Computed values

- Ga2InTeSe2 (No. 156), neutral vacant Ga site (next to 1 In and 3 Se), 48-atom cell, from the pure elements: optB88-vdW (remark: doubtful: it includes the strain energy of another functional's geometry) defect formation energy 2.12 eV
- Sn3Si4 (C2/m), neutral Si vacancy (site 2 of 4), 42-atom cell, Sn-rich: HSE06 (remark: doubtful: it includes the strain energy of another functional's geometry) defect formation energy 2.58 eV
- Ag3Pd12Ge (No. 123), neutral vacant Pd site (site 1 of 5), 32-atom cell, from the pure elements: SOGGA11 (remark: doubtful: it includes the strain energy of another functional's geometry) defect formation energy 0.92 eV
- Pb4Se3Te (I4/mmm), neutral Pb-on-Se antisite (site 2 of 2), 40-atom cell, from the pure elements: r²SCAN+SOC (remark: doubtful: it includes the strain energy of another functional's geometry) defect formation energy 2.24 eV